Calculated properties

Zr2BeAs (space group P2_1/m), (100) facet, slab: large
functional: RPBE
RPBE adsorption energy of S: -3.56 eV

FePd2 (space group I4/mmm), (103) facet, slab: large
functional: RPBE
RPBE adsorption energy of S: -1.397 eV

YCuGa3 (space group I-4m2), (112) facet
functional: RPBE
RPBE adsorption energy of S: -1.34 eV

orthorhombic Cu3Ge, (100) facet, slab: large
functional: RPBE
RPBE adsorption energy of S: -0.71 eV